First-principles data

NaUTaO6 in Pnma by r2SCANh -> calculated band gap 3.05 eV
Y2Sc2ZrP3 in Pnma by r2SCAN+rVV10 -> formation energy -1.32 eV/atom
CuAlSeS in Pna21, (110) surface plane by r2SCAN (remark: may be polar) -> surface energy 0.57 J/m2
Fe7CoAlSn in R3m by r2SCAN -> shear modulus 55 GPa, Young's modulus 146 GPa
Co2HfSnO6 in R3 by r2SCAN+U+rVV10 -> volume 11.4 Å³/atom
Y3NiBS7 in P63 by r2SCAN, with HSE06's ε∞ -> static dielectric constant 14.4
Ag3Sn6As in P-4 by r2SCAN -> volume 28.6 Å³/atom
Pt3AlO2 in R-3m, (01-12) surface plane by r2SCAN -> work function 5.34 eV
In3N in P63/m by r2SCAN -> formation energy 0.36 eV/atom
CuInO3 in Pnma by HSE06 -> calculated band gap 2.14 eV
Ba3In2F12 in P4/mbm by r2SCAN -> bulk modulus 66 GPa
MgCN2 in Cmcm, (001) surface by r2SCAN+rVV10 (remark: may be polar) -> surface energy 2.84 J/m2
Mn4Fe3 in I4/mmm by r2SCAN -> bulk modulus 92 GPa
InTi3N5 in P-1 by r2SCAN -> formation energy -1.26 eV/atom
ordered Hg0.25Cd0.75S in Pm-3m by HSE06 -> calculated band gap 0.00 eV
Pd2Ir2S5 in P1 by r2SCAN+rVV10 -> formation energy -0.38 eV/atom